At the HSE06 (relaxed in HSE06) level, F on O's site in amorphous In-Zn oxide (In:Zn = 2:1) (at an O site originally bonded to Zn at 1.89 Å, Zn at 1.98 Å, In at 2.15 Å, In at 2.18 Å) (remark: a learned potential made the glass; not checked against measurements; one site in one model) shows an energy change on filling the oxygen vacancy from ½F2 (charge +2 before and +1 after, Fermi level at the conduction band edge, negative if favourable) of -3.27 eV.

At the r2SCAN level, F_O in low-density a-InGaZnO4 (5.53 g/cm³) (at an O site originally bonded to Ga at 1.85 Å, Zn at 1.87 Å, Zn at 1.97 Å) (remark: a learned potential made the glass; not checked against measurements; one site in one model) shows an energy change on filling the oxygen vacancy from ½F2 (charge 0 before and +1 after, Fermi level at the conduction band edge, negative if favourable) of -5.03 eV and an energy change on filling the oxygen vacancy from ½F2 (charge +2 before and +1 after, Fermi level at the conduction band edge, negative if favourable) of -4.20 eV.

According to HISS, Cl on O's site in amorphous In-Zn oxide (In:Zn = 5:1) (at an O site originally bonded to In at 2.04 Å, In at 2.07 Å, In at 2.11 Å) (remark: a learned potential made the glass; not checked against measurements; one site in one model) has an energy change on filling the oxygen vacancy from ½Cl2 (charge 0 before and +1 after, Fermi level at the conduction band edge, negative if favourable) of -2.00 eV and an energy change on filling the oxygen vacancy from ½Cl2 (charge +2 before and +1 after, Fermi level at the conduction band edge, negative if favourable) of -2.45 eV.

At the r2SCAN level, the F_O defect in a-In-Ga-Zn-O with a cation ratio of In:Ga:Zn = 3:1:2 (at an O site originally bonded to In at 2.03 Å, In at 2.05 Å, In at 2.08 Å) (remark: a learned potential made the glass; not checked against measurements; one site in one model) shows an energy change on filling the oxygen vacancy from ½F2 (charge 0 before and +1 after, Fermi level at the conduction band edge, negative if favourable) of -4.70 eV and an energy change on filling the oxygen vacancy from ½F2 (charge +2 before and +1 after, Fermi level at the conduction band edge, negative if favourable) of -5.30 eV.

At the HSE06 level, the Cl_O defect in a-In-Ga-Zn-O with a cation ratio of In:Ga:Zn = 1:3:2 (at an O site originally bonded to Ga at 1.79 Å, Zn at 1.94 Å, Zn at 2.10 Å, In at 2.41 Å) (remark: a learned potential made the glass; not checked against measurements; one site in one model) shows an energy change on filling the oxygen vacancy from ½Cl2 (charge 0 before and +1 after, Fermi level at the conduction band edge, negative if favourable) of -0.26 eV and an energy change on filling the oxygen vacancy from ½Cl2 (charge +2 before and +1 after, Fermi level at the conduction band edge, negative if favourable) of -1.89 eV.

At the HSE06 (relaxed in HSE06) level, the N_O defect in a-In-Ga-Zn-O with a cation ratio of In:Ga:Zn = 5:1:6 (at an O site originally bonded to Zn at 1.94 Å, Zn at 1.97 Å, Zn at 2.03 Å, In at 2.10 Å) (remark: a learned potential made the glass; not checked against measurements, and a related check on crystals missed; one site in one model) shows an energy change on filling the oxygen vacancy from ½N2 (charge 0 before and -1 after, Fermi level at the conduction band edge, negative if favourable) of 1.15 eV and an energy change on filling the oxygen vacancy from ½N2 (charge +2 before and -1 after, Fermi level at the conduction band edge, negative if favourable) of 1.71 eV.

According to HSE06, the N_O defect in a-In-Ga-Zn-O with a cation ratio of In:Ga:Zn = 2:3:1 (at an O site originally bonded to Ga at 1.84 Å, Ga at 1.87 Å, In at 2.07 Å) (remark: a learned potential made the glass; not checked against measurements, and a related check on crystals missed; one site in one model) has an energy change on filling the oxygen vacancy from ½N2 (charge 0 before and -1 after, Fermi level at the conduction band edge, negative if favourable) of 0.31 eV and an energy change on filling the oxygen vacancy from ½N2 (charge +2 before and -1 after, Fermi level at the conduction band edge, negative if favourable) of -1.28 eV.

At the HSE06 (relaxed in HSE06) level, N on O's site in amorphous In-Ga-Zn oxide (In:Ga:Zn = 4:2:3) (at an O site originally bonded to Ga at 1.80 Å, Zn at 1.89 Å, In at 2.14 Å) (remark: a learned potential made the glass; not checked against measurements, and a related check on crystals missed; one site in one model) shows an energy change on filling the oxygen vacancy from ½N2 (charge 0 before and -1 after, Fermi level at the conduction band edge, negative if favourable) of 0.36 eV.

At the DD-PBE0 level, one F atom replacing one O atom in amorphous In-Ga oxide (In:Ga atomic ratio 1:1) (at an O site originally bonded to Ga at 1.83 Å, In at 2.11 Å, In at 2.16 Å) (remark: a learned potential made the glass; not checked against measurements; one site in one model) shows an energy change on filling the oxygen vacancy from ½F2 (charge 0 before and +1 after, Fermi level at the conduction band edge, negative if favourable) of -4.11 eV and an energy change on filling the oxygen vacancy from ½F2 (charge +2 before and +1 after, Fermi level at the conduction band edge, negative if favourable) of -5.71 eV.

According to HSE06 (relaxed in HSE06), N on O's site in amorphous Ga-Zn oxide (Ga:Zn = 5:1) (at an O site originally bonded to Ga at 1.84 Å, Ga at 1.86 Å, Zn at 2.03 Å) (remark: a learned potential made the glass; not checked against measurements, and a related check on crystals missed; one site in one model) has an energy change on filling the oxygen vacancy from ½N2 (charge 0 before and -1 after, Fermi level at the conduction band edge, negative if favourable) of -0.72 eV and an energy change on filling the oxygen vacancy from ½N2 (charge +2 before and -1 after, Fermi level at the conduction band edge, negative if favourable) of -2.49 eV.

At the HSE06 level, substitutional N at the O site in amorphous Ga2O3 (at an O site originally bonded to Ga at 1.81 Å, Ga at 1.87 Å, Ga at 1.92 Å) (remark: a learned potential made the glass; not checked against measurements, and a related check on crystals missed; one site in one model) shows an energy change on filling the oxygen vacancy from ½N2 (charge 0 before and -1 after, Fermi level at the conduction band edge, negative if favourable) of -0.95 eV and an energy change on filling the oxygen vacancy from ½N2 (charge +2 before and -1 after, Fermi level at the conduction band edge, negative if favourable) of -2.10 eV.

At the DD-PBE0 level, Cl on O's site in amorphous In-Zn oxide (In:Zn = 1:3) (at an O site originally bonded to Zn at 1.97 Å, Zn at 1.99 Å, Zn at 2.06 Å, In at 2.22 Å) (remark: a learned potential made the glass; not checked against measurements; one site in one model) shows an energy change on filling the oxygen vacancy from ½Cl2 (charge 0 before and +1 after, Fermi level at the conduction band edge, negative if favourable) of -2.44 eV and an energy change on filling the oxygen vacancy from ½Cl2 (charge +2 before and +1 after, Fermi level at the conduction band edge, negative if favourable) of -2.58 eV.

At the HISS level, the F_O defect in a-In-Ga-Zn-O with a cation ratio of In:Ga:Zn = 3:1:1 (at an O site originally bonded to Zn at 1.91 Å, In at 2.02 Å, In at 2.03 Å) (remark: a learned potential made the glass; not checked against measurements; one site in one model) shows an energy change on filling the oxygen vacancy from ½F2 (charge 0 before and +1 after, Fermi level at the conduction band edge, negative if favourable) of -3.95 eV.

At the HSE06 level, Cl on O's site in amorphous In-Ga-Zn oxide (In:Ga:Zn = 4:1:1) (at an O site originally bonded to Zn at 2.02 Å, In at 2.16 Å, In at 2.16 Å, In at 2.39 Å) (remark: a learned potential made the glass; not checked against measurements; one site in one model) shows an energy change on filling the oxygen vacancy from ½Cl2 (charge 0 before and +1 after, Fermi level at the conduction band edge, negative if favourable) of -2.41 eV and an energy change on filling the oxygen vacancy from ½Cl2 (charge +2 before and +1 after, Fermi level at the conduction band edge, negative if favourable) of -1.91 eV.

At the HISS level, one F atom replacing one O atom in amorphous In-Zn oxide (In:Zn atomic ratio 1:5) (at an O site originally bonded to Zn at 1.96 Å, Zn at 1.99 Å, Zn at 2.01 Å, Zn at 2.09 Å) (remark: a learned potential made the glass; not checked against measurements; one site in one model) shows an energy change on filling the oxygen vacancy from ½F2 (charge 0 before and +1 after, Fermi level at the conduction band edge, negative if favourable) of -4.55 eV and an energy change on filling the oxygen vacancy from ½F2 (charge +2 before and +1 after, Fermi level at the conduction band edge, negative if favourable) of -4.51 eV.

At the r2SCAN level, F on O's site in amorphous In-Ga oxide (In:Ga = 3:1) (at an O site originally bonded to In at 2.13 Å, In at 2.21 Å, In at 2.31 Å, In at 2.64 Å) (remark: a learned potential made the glass; not checked against measurements; one site in one model) shows an energy change on filling the oxygen vacancy from ½F2 (charge 0 before and +1 after, Fermi level at the conduction band edge, negative if favourable) of -5.72 eV and an energy change on filling the oxygen vacancy from ½F2 (charge +2 before and +1 after, Fermi level at the conduction band edge, negative if favourable) of -4.22 eV.

At the r2SCAN level, N on O's site in amorphous In-Ga-Zn oxide (In:Ga:Zn = 2:1:3) (at an O site originally bonded to In at 2.05 Å, Zn at 2.16 Å, In at 2.28 Å, In at 2.29 Å) (remark: a learned potential made the glass; not checked against measurements, and a related check on crystals missed; one site in one model) shows an energy change on filling the oxygen vacancy from ½N2 (charge 0 before and -1 after, Fermi level at the conduction band edge, negative if favourable) of 1.27 eV and an energy change on filling the oxygen vacancy from ½N2 (charge +2 before and -1 after, Fermi level at the conduction band edge, negative if favourable) of 2.23 eV.

According to HISS, the Cl_O defect in a-In-Ga-Zn-O with a cation ratio of In:Ga:Zn = 10:1:1 (at an O site originally bonded to Zn at 1.97 Å, In at 2.13 Å, Ga at 2.15 Å, In at 2.21 Å) (remark: a learned potential made the glass; not checked against measurements; one site in one model) has an energy change on filling the oxygen vacancy from ½Cl2 (charge +2 before and +1 after, Fermi level at the conduction band edge, negative if favourable) of -2.04 eV.

At the HSE06 level, the F_O defect in a-In-Ga-Zn-O with a cation ratio of In:Ga:Zn = 1:1:2 (mean over sites) (remark: a learned potential made the glass; not checked against measurements) shows an energy change on filling the oxygen vacancy from ½F2 (charge 0 before and +1 after, Fermi level at the conduction band edge, negative if favourable) of -4.03 eV and an energy change on filling the oxygen vacancy from ½F2 (charge +2 before and +1 after, Fermi level at the conduction band edge, negative if favourable) of -4.52 eV.